DFT results

Within r2SCAN meta-GGA, a (10-1) slab of TiGe2Si9N16 (Pm) (remark: may be polar) is found to have a surface energy of 2.53 J/m2. A (0001) slab of Nb14CrB30 (P6/mmm) was studied in r2SCAN meta-GGA, where its surface energy equals 2.82 J/m2. Mn2WO6 (P42/mnm) was studied in r2SCAN+U, where its overpotential of oxygen evolution equals 0.97 V, its free energy of the step from OH to O equals 2.20 eV and its free energy of adsorbed OH equals 1.37 eV. Within r2SCAN meta-GGA, a (013) slab of YPd4Cu6Au2 (Immm) is found to have a work function of 4.51 eV. Within HSE06 hybrid DFT, Cr2(TeO3)3 (P-3c1) is found to have a calculated band gap with spin-orbit coupling of 3.50 eV. Within r2SCAN+rVV10, the (100) surface of Mg4As2Te (Fd-3m) (remark: may be polar) is found to have a surface energy of 0.87 J/m2. Within r2SCAN+rVV10, BN (R3m) is found to have an electrons' least distance to the next band, among the states near their edge of 0.62 eV, an electron mass in the lightest direction of 0.44 mₑ, an electron mass in the heaviest direction of 0.71 mₑ, a distance from the electrons' edge to the other spin's of 0.00 eV, an electrons' distance to the next band at their edge of 0.77 eV and a holes' least distance to the next band, among the states near their edge of 0.00 eV. CaOsSi2 (Cmcm) was studied in r2SCAN meta-GGA, where its formation energy equals -0.47 eV/atom. A (0001) slab of CaAuC3 (P-3m1) was studied in r2SCAN meta-GGA, where its surface energy equals 0.46 J/m2. Within r2SCAN meta-GGA, a (100) slab of PbLa3Sb4Se4S8 (P1) is found to have an adsorption energy of whole H2O in r2SCAN of -0.85 eV. The (100) surface of Ni2Pt8Cu3Zn2Al (P4/mmm) was studied in r2SCAN meta-GGA, where its work function equals 4.73 eV. YAlTe3 (Cmc21) was studied in r2SCAN+rVV10, where its formation energy equals -1.08 eV/atom. A (001) slab of Ac3GeTe2 (I4/mmm) was studied in r2SCAN+rVV10, where its work function equals 2.89 eV. Within HSE06 hybrid DFT, Li3Ba5Ag2Te5F5 (P-4m2) is found to have a calculated band gap with spin-orbit coupling of 2.69 eV, a density of 5.51 g/cm³ and an energy above competing phases of 28 meV/atom. A (11-20) slab of BaSn2Bi (R-3m) was studied in r2SCAN+rVV10, where its work function equals 3.56 eV. Rb4Zr5O12 (R-3) was studied in r2SCAN+rVV10, where its density equals 4.81 g/cm³ and its cohesive energy equals 6.37 eV/atom. AgCd3Te4 (I-42m) was studied in r2SCAN+rVV10, where its formation energy equals -0.33 eV/atom. Within r2SCAN+rVV10, MoTeSe (P63mc) is found to have a magnetic moment of 0.00 μB/atom. CuMg8Hg6MoTe16 (Cm) was studied in r2SCAN+rVV10 (remark: the magnetic order is undecided), where its magnetic moment equals 0.09 μB/atom. Within r2SCAN+rVV10, a (20-1) slab of Ti5Fe2Ru8Sn2Si3 (C2/m) (nonmagnetic calculation) is found to have a surface energy of 2.85 J/m2. La7MgMn4Fe3O24 (R3) was studied in r2SCAN+U, where its volume equals 11.9 Å³/atom. Within r2SCAN meta-GGA, the (11-1) surface of BeZrI6 (Cm) is found to have a surface energy of 0.07 J/m2. A helium interstitial defect in Ca2Pd3O8 (C2/m) was studied in r2SCAN meta-GGA, where its change of the cell's net moment with one He atom added equals 0.00 μB. Within r2SCAN meta-GGA, BaAgAuGeS4 (C2) is found to have a volume of 24.7 Å³/atom. Within r2SCAN meta-GGA, ordered CuGa0.5Al0.5Se2 (I-4) is found to have a volume of 21.7 Å³/atom. Y2AlO4Cl (Pbcm) was studied in r2SCAN+rVV10, where its volume equals 13.8 Å³/atom. Within an independent-particle absorption spectrum (r2SCAN+rVV10, shifted to HSE06's gap), Al5Si4C4N5 (P3m1) (gap: HSE06, wavelength: 589, thickness: 500) is found to have a calculated height of the onset of absorption above the band gap of 2.95 eV, a refractive index at 589 nm of 2.32 and a birefringence at 589 nm of 0.002. A (100) slab of MnRh2Ir2Ga3 (F-43m) was studied in r2SCAN meta-GGA, where its surface energy equals 2.19 J/m2. The (21-1) surface of Ta4Ni3Os3Rh2 (Pm) (no spin) was studied in r2SCAN meta-GGA, where its surface energy equals 2.86 J/m2. Fe3Zn (P42/mcm) was studied in r2SCAN meta-GGA, where its shear modulus equals 63 GPa and its Young's modulus equals 165 GPa. CaCuBi (P63/mmc) was studied in r2SCAN+rVV10, where its calculated band gap equals 0.00 eV. Within r2SCAN meta-GGA, a (110) slab of Cu28SiO4 (P-43m) is found to have a work function of 4.46 eV.